1. V4Mo3Tc (I4/mmm, #139): r²SCAN (remark: metallic, and in good metals electrons carry most of the heat) Debye average elastic wave velocity (vm) 3.55 km/s, max. P-wave velocity VP over all directions 7.10 km/s, lowest elastic wave velocity along any direction 2.72 km/s, polycrystalline acoustic impedance 56.3 MRayl, Cahill minimum thermal conductivity κ_min at 300 K 1.04 W/(m·K)
2. Li2H4SeO6 (C2/m, #12): r2SCAN+D4 atomic volume 7.7 Å^3/atom
3. HfRuTe (F-43m, #216): r2SCAN+rVV10 atomic volume 20.3 Å^3/atom
4. La3Ga2Se7 (P3, #143): HSE computed minimum vertical gap between the valence and conduction bands 2.23 eV, computed fundamental gap including spin–orbit effects 2.15 eV